Simulation summary

Formula, Symmetry, Method, Remark, ΔE_mix vs. P4/mmm Ba2CuO2Se and P4/mmm Sr2CuO2Se [meV/atom]
Ba3 Cu2 O4 Se2 Sr1, I4mm, LDA+U, doubtful: it includes the strain energy of another functional's geometry, 5.361